Simulation summary

Crystal & Space group & Case & Functional & Remark & Result \\
\hline
rhombohedral BaCoZnAl & R3m & +4.5% biaxial strain in the (11-20) plane, other dimensions held & OFR2 & - & near-Fermi-level density of states (DOS, window half-width ≈ 0.2 eV) 0.850 states/eV per atom; Fermi velocity averaged over the Fermi surface 3.025 10⁵ m/s \\
C8H12O4 & P-1 & - & optB86b-vdW & doubtful & electron band mass 4.77 m0 \\
orthorhombic Cs$_{2}$TlI$_{3}$ & Immm & - & HSE06 & - & enthalpy of formation -1.43 eV atom⁻¹ \\
cubic Pt$_{7}$Ag & Fm-3m & - & PBEsol & - & average volume per atom 15.1 Å3/atom \\
trigonal ordered MoS$_{0.5}$Te$_{1.5}$ & P3m1 & +1% biaxial strain in the (0001) plane & HSE06 & - & computed bandgap energy 0.00 eV \\
cubic ordered SrZr$_{0.5}$Hf$_{0.5}$O$_{3}$ & Fm-3m & - & PBEsol & doubtful & hole effective mass (harmonic mean over directions) 1.262 m0 \\
orthorhombic CdPb$_{3}$SSe$_{3}$ & Amm2 & Amm2 order & M06 & - & computed bandgap energy 1.27 eV \\
tetragonal Ag$_{4}$Hg$_{5}$Al & P4/mmm & - & r2SCAN & - & near-Fermi-level density of states (DOS, window half-width ≈ 0.2 eV) 0.281 states/eV per atom \\
rhombohedral In$_{4}$BN$_{4}$As & R3m & - & rev-vdW-DF2 & - & near-Fermi-level density of states (DOS, window half-width ≈ 0.2 eV) 0.191 states/eV per atom \\
orthorhombic CClF$_{3}$ (Freon 13) & Cmc2$_{1}$ & at 6 GPa & DD-r2SCANH & - & computed smallest valence-to-conduction band gap at the same k-point 11.63 eV \\
tetragonal Sc$_{2}$Zn & I4/mmm & - & r2SCAN & - & spectral reflectance at 589 nm 50.01 %; n(589 nm) 2.181; extinction coefficient at 589 nm 2.708; n(193 nm) 1.348; extinction coefficient at 193 nm 2.282 \\
trigonal Fe$_{5}$Si & P-3m1 & - & LDA & - & net magnetization 1.44 μ_B/atom \\